DFT results

Calculations on a free-standing [110] nanowire (d = 0.79 nm) of TaC (No. 225) (14 atoms per repeat, as Ta7C7) with PBEsol on rescaled r2SCAN geometries (remark: not checked against measurements) yield an excess energy with respect to bulk at 0 K of 1.256 eV per atom and an energy relative to bulk, normalised to the nominal surface area (T = 0 K) of 3.62 J m⁻².
With PBEsol on rescaled r2SCAN geometries, we obtain for a free-standing [0001] nanowire (d = 0.97 nm) of Pt₂Al₃ (No. 164) (24 atoms per repeat, as Al14Pt10) (remark: not checked against measurements) a per-atom excess energy E_exc vs. bulk (0 K, extra atoms vs. Pt metal) of 0.674 eV per atom and an E_excess/A_nominal at 0 K (surplus atoms vs. metallic Pt) of 1.64 J m⁻².
With r²SCAN, we obtain for a free-standing [110] nanowire (d = 0.81 nm) of Mo₃Al (No. 223) (24 atoms per repeat, as Al6Mo18) (remark: not checked against measurements; magnetic here, unlike the bulk, perhaps spuriously) an excess energy with respect to bulk at 0 K of 1.435 eV per atom and an energy relative to bulk, normalised to the nominal surface area (T = 0 K) of 3.08 J m⁻².
Calculations on a free-standing (100) nanofilm (thickness 2.29 nm) of ZrN (No. 225) (10 atomic layers) with r²SCAN (remark: not checked against measurements) yield an excess energy with respect to bulk at 0 K of 0.102 eV per atom and an energy relative to bulk, normalised to the nominal surface area (T = 0 K) of 1.55 J m⁻².
With r²SCAN, we obtain for a free-standing (112̄0) nanofilm (thickness 0.43 nm) of Al₃Ir (No. 194) (2 atomic layers) (remark: not checked against measurements) an excess energy with respect to bulk at 0 K of 0.685 eV per atom and an energy relative to bulk, normalised to the nominal surface area (T = 0 K) of 1.53 J m⁻².
With GGA-PBEsol, we obtain for a free-standing [100] nanowire (d = 0.59 nm) of Ni (No. 225) (9 atoms per repeat) (remark: not checked against measurements) an excess energy with respect to bulk at 0 K of 1.320 eV per atom and an energy relative to bulk, normalised to the nominal surface area (T = 0 K) of 2.99 J m⁻².
Calculations on a free-standing (001) nanofilm (thickness 0.39 nm) of W₂N (No. 141) (6 atomic layers, both faces W-terminated and cut 0.14 Å above the next N layer) with RPBE on rescaled r2SCAN geometries (remark: not checked against measurements) yield an excess energy with respect to bulk at 0 K of 0.601 eV per atom and an energy relative to bulk, normalised to the nominal surface area (T = 0 K) of 1.54 J m⁻².
With r²SCAN, we obtain for a free-standing [110] nanowire (d = 0.48 nm) of OsSi (No. 221) (6 atoms per repeat, as Os3Si3) (remark: not checked against measurements; partly reconstructed from the ideal cut) an excess energy with respect to bulk at 0 K of 1.771 eV per atom and an energy relative to bulk, normalised to the nominal surface area (T = 0 K) of 2.70 J m⁻².